SevenNet-0 (machine-learned potential) predicts that ordered Sr0.5Ca0.5O (space group #62) (remark: without LO-TO splitting) has a highest-frequency Γ mode without LO–TO splitting of 525 cm⁻¹. PBEsol predicts that MgTiAuAg (space group F-43m) (remark: without LO-TO splitting) has a highest-frequency Γ mode without LO–TO splitting of 264 cm⁻¹.